Simulation summary

Calculations on a thin (0001)-oriented layer of Mg4PdAu2 (about 15 Å thick (on the ordered crystal's own axes), with Al for the outermost Mg) with rMS-RPBEl yield an electronic density of states near the Fermi level (within about 0.2 eV) of 0.302 states/eV per atom.

Calculations on the LaPd2Au(001) surface in Pmma (6.8 Å film) with SOGGA yield an electronic density of states near the Fermi level (within about 0.2 eV) of 0.559 states/eV per atom.

With DFT (PBEsol), we obtain for the Nb2Ru6B(111) surface in Fm-3m (18.2 Å film) an electronic density of states near the Fermi level (within about 0.2 eV) of 0.921 states/eV per atom.

With DFT (r2SCAN), we obtain for the Co6GaAl5(010) surface in Cmmm (12.0 Å film) an electronic density of states near the Fermi level (within about 0.2 eV) of 0.473 states/eV per atom.